Simulation summary

With CCSD(T) with measured sublimation enthalpies and rev-vdW-DF2's formation energy of the solid, we obtain for the reaction TiCl4(g) + 5/2 SiH3N(CH3)2(g) → TiSi2(s) + 5/2 CH3NCH2(g) + 1/2 SiCl2(g) + 7/2 H2(g) + 3 HCl(g) a reaction enthalpy at 298 K of 5.35 eV.

With r2SCAN+rVV10, we obtain for the reaction F* + SiF3* → SiF4 (ligand's removal by a reducing agent's fragment; following SiF4 → SiF3* + F*; the grafted Si is bonded to three W of the surface) on unpassivated W(110) surface (1.13 nm² supercell) a zero-point correction to the reaction energy (to the separated products) of 0.03 eV.

Calculations on P on Si's site next to P on Si's site in α-quartz SiO2 (P3221) (net spin 1 μB at charge +1 and 0 μB at charge 0) with DFT-HSE06 (remark: one charge is never the lowest (negative U); such values missed their lab check) yield a relaxation energy (charge +1, from the geometry of charge 0) of 2.01 eV and a relaxation energy (charge 0, from the geometry of charge +1) of 2.44 eV.

With r2SCAN+rVV10, we obtain for layered hexagonal GaN alloyed with Mg and W (12.5% and 4.17% of the cation sublattice, respectively), flat layers imposed (relaxed lattice parameters and positions (zero stress), one Ga40Mg6W2N48 SQS, no configurational averaging) an effective coordination number of N of 3.7 and a mean bond length of N of 1.963 Å.

Calculations on the fragmentation of surface-bound Mo(NH)(PF3)4 into surface-bound Mo(PF3)4 and NH on the (001) face of beta-Mo2N terminated by molybdenum and nitrogen with rev-vdW-DF2 (remark: further bonds break past the saddle) yield a Mo-N distance in the transition state (breaking bond) of 2.73 Å, a magnitude of the transition state's imaginary frequency (rigid slab) of 241 cm-1, a net Bader charge on the adsorbate in the transition state of -1.78 e and a zero-point correction to the forward barrier of -0.05 eV.

Calculations on gaseous Mo(OH)Cl3I with ωB97X-D3(BJ) yield a dipole moment of 1.00 D.

Calculations on Cu migration by the vacancy mechanism in RhAl (Pm-3m) (on Al's site, paired with a vacancy of Al) with DFT-r2SCAN yield a Bader charge of Cu (at the transition state) of 0.17 e, a magnetic moment of Cu (at the transition state) of 0 μB, a relaxation volume (at the transition state) of -0.1 Å³ and a shortest Cu-Rh distance (at the transition state) of 2.34 Å.

With optB88-vdW//rev-vdW-DF2, we obtain for Ru(dmbd)(CO)3 adsorbed on Al-terminated RuAl(100) precovered with 22.3 Ru per nm² (1.61 nm² cell, dmbd: 2,3-dimethylbutadiene) (remark: the same calculation in rev-vdW-DF2 missed its lab check on clean surfaces; an adsorbed state may be short-lived; it may split as it lands; the search may have missed a lower arrangement of the layer; it binds differently on the clean surface) a change in adsorption energy from the clean surface (positive if weaker) of -3.82 eV.

With r2SCAN ΔSCF on r2SCAN+rVV10 geometries, we obtain for a surface Ge atom (bonded to 3 Si, and to Sn of the adsorbate; 0.5 Å below the adsorbate-free surface's top heavy atom) beside reacted Sn(NMe2)4 (split into C6H18N3Sn (on Ge and Si) and C2H6N (on Si)) on p(2×2) asymmetric-dimer phase of clean Si0.5Ge0.5(100) (coverage = 0.82/nm2) (remark: its lab check passed, but had no case like this; one random arrangement of the alloy; a 3p hole stands in for the 3d one; other products may be lower) a core-level Ge 3d5/2 binding energy (from the vacuum level of the adsorbate-free surface, calibrated to one measured line) of 34.32 eV, a core-level Ge 3d5/2 binding-energy shift (relative to the substrate's own line) of 0.40 eV, an initial-state part of the Ge 3d5/2 shift (relative to the substrate's own line) of 0.39 eV and a final-state (screening) part of the Ge 3d5/2 shift (relative to the substrate's own line) of 0.01 eV.

With DFT-r2SCAN, we obtain for Ga at the Al Σ3 (112)[1-10] symmetric tilt GB (fcc) (solute swapped for an Al atom 0.5 Å from the plane of the boundary, one per 0.78 nm² of boundary area) (remark: this method missed its lab check) a segregation energy from a substitutional site in bulk Al (negative if bound) of -0.18 eV.

With DFT-PBEsol, we obtain for tetragonal Hf0.5Zr0.5O2 (P42/nmc) (epitaxially strained to the (101) plane of the polar phase at +3% biaxial strain, in its own lowest-energy orientation, single Hf16Zr16O64 SQS) (remark: the same calculation in r2SCAN+rVV10 missed its lab check; the tetragonal cell is distorted, and is tetragonal only on average) an energy relative to the polar Pca21 film of 6.7 meV per formula unit.

With r2SCAN ΔSCF on r2SCAN+rVV10 geometries, we obtain for an N atom (bonded to 2 C and Ta, and to Si of the surface) of intact adsorbed Ta(NtBu)(NEt2)3 on bare NiSi(010), in the setting Pnma, whose b is the shortest axis (coverage 0.44 per nm²) (remark: not checked against measurements; the thin slab distorts; the surface is metastable, as it has a lower form) a core-level N 1s binding-energy shift (relative to N bonded to 2 C and Ta in gaseous Ta(NtBu)(NEt2)3, after adding the adsorbate-free surface's work function) of 1.15 eV, an initial-state part of the N 1s shift (relative to N bonded to 2 C and Ta in gaseous Ta(NtBu)(NEt2)3, after adding the adsorbate-free surface's work function) of 3.05 eV and a final-state (screening) part of the N 1s shift (relative to N bonded to 2 C and Ta in gaseous Ta(NtBu)(NEt2)3, after adding the adsorbate-free surface's work function) of -1.90 eV.

With optB88-vdW, we obtain for stannic sulfide (SnS2) (P-3m1, No. 164) (1T, tension along [0001], other stresses relaxed) (remark: not checked against measurements) an engineering tensile strain at the peak stress of 13.4 %.

Calculations on a Zn atom (bonded to 4 O; 3.78 Å from the defect) (the lower in coupling of 2 such) at an O vacancy (charge +2; the missing O was bonded to 3 In; nearest metals In at 2.0 Å, In at 2.3 Å, Zn at 3.3 Å, In at 3.3 Å and In at 3.6 Å) in amorphous In-Zn-O with In:Zn = 2:1 with DFT-r2SCAN (remark: such values missed their lab check; a learned potential made the glass; the structure isn't a minimum in HSE06; includes a lasting rearrangement of the glass) yield a quadrupole coupling C_Q of ⁶⁷Zn of -25.2 MHz and a field-gradient asymmetry η of 0.73.

With r2SCAN+rVV10, we obtain for the reaction SiCl4(g) → SiCl3* + Cl* (dissociative adsorption) at two top atoms that face each other across a trough (bare Si and bare Si) on H-covered Si(110) surface, apart from the reacting sites (1.25 nm² supercell) a length of the new Si-Si bond in the product of 2.39 Å and a length of the new Cl-Si bond in the product of 2.08 Å.

Calculations on an ordered monolayer of the alkyne C12H5F17 (Ge-H* + R-C≡CH → Ge-CH=CHR*, R = 1H,1H,2H,2H-perfluorodecyl) on Ge(111) with every atop Ge site capped by one H atom with r2SCAN+rVV10 on rev-vdW-DF2 geometries (remark: not checked against measurements; a small difference, which magnifies errors) yield a reaction energy per added molecule (on going from 2.41 to 2.89 per nm², negative if favourable) of -3.8 eV and a reaction energy per added molecule (on going from 2.89 to 3.61 per nm², negative if favourable) of -2.7 eV.